DFT results

Calculations on rhombohedral perovskite BiAlO3 with MS-B86bl (remark: doubtful: it includes the strain energy of another functional's geometry) yield an energy of formation of -1.9 eV per atom.

With r2SCAN meta-GGA, we obtain for monoclinic Cs2PbSn2Te4 (space group No. 12) an energy of formation of -0.7 eV per atom.

With HSE06 hybrid DFT, we obtain for orthorhombic Mo2Co5Rh (space group No. 38) (remark: doubtful: it includes the strain energy of another functional's geometry) an energy of formation of 0.2 eV per atom.

Calculations on monoclinic Pd2InSb (space group No. 14) with DFT-LDA (remark: doubtful: it includes the strain energy of another functional's geometry) yield an energy of formation of -0.5 eV per atom.

Calculations on M'-GdTaO4 with SevenNet-l3i5 (machine-learned potential) yield an energy of formation of -3.2 eV per atom.

Calculations on cubic ordered K0.75Na0.25NbO3 (space group No. 229) with HSE06 hybrid DFT yield an energy of formation of -2.6 eV per atom.

With r2SCAN meta-GGA, we obtain for Ni3Sn-type La3Al (space group P63/mmc) an energy of formation of -0.3 eV per atom.

With r2SCAN+rVV10, we obtain for orthorhombic CoNiSi2 (space group No. 26) (remark: doubtful: it includes the strain energy of another functional's geometry) an energy of formation of -0.5 eV per atom.

With PET-OMat-S (machine-learned potential), we obtain for rhombohedral BaPdAg2 (space group No. 166) an energy of formation of -0.3 eV per atom.

With MACE-MPA-0 (machine-learned potential), we obtain for C15 LaCo2 an energy of formation of 0.0 eV per atom.

Calculations on monoclinic ordered PbSe0.75Te0.25 (space group No. 11) with HSE06 hybrid DFT yield an energy of formation of -0.6 eV per atom.

Calculations on HfTi5Zr2O2 (space group I4/mmm) with HSE06 hybrid DFT (remark: doubtful: it includes the strain energy of another functional's geometry) yield an energy of formation of -1.1 eV per atom.